Calculated properties

When CuInSiO4 (space group I2_12_12_1) (external pressure of 3 GPa) is calculated with r²SCAN, the a-axis length is 5.978 angstrom, the cell length b is 6.972 angstrom, the lattice constant c is 7.724 angstrom, the mass density is 5.581 g/cc and the average distance from each atom to its closest neighbor is 1.752 angstrom.
When CdHgSe2 (space group P3m1) is calculated with MACE-MPA-0 (machine-learned potential), the formation energy is -0.43 eV atom⁻¹.